Computed values

Q: What does Boltzmann equation in PET-MAD, on a structure that the potential relaxed and DFT didn't give for HfTe2 (hafnium telluride) (P-3c1) (temperature: 300)?
A: The average fractional linewidth Γ/ω at T = 300 K from the phonon BTE with an ML potential is 2.20 %, the wave-like tunneling fraction of κL at 300 K from the Boltzmann transport equation with a machine learning potential is 13.00 %, the 4-phonon scattering normalised by total scattering for heat-transporting modes at 300 K (phonon Boltzmann equation, MLFF) is 7.0 % and the phonon mean free path at which the normalized cumulative κL reaches 0.5 (BTE with an MLFF, T = 300 K) is 78.3 nm.